DFT results

Task: estimate the DD-RSH-CAM result for Cd-site Au in hexagonal CdSe (remark: this charge state isn't settled).
Answer: shortest Au–Se separation, defect charge +2 2.43 Å, Au off-site displacement, q = +2 1.11 Å, shortest Au–Se separation, defect charge -1 2.61 Å and Au off-site displacement, q = -1 0.06 Å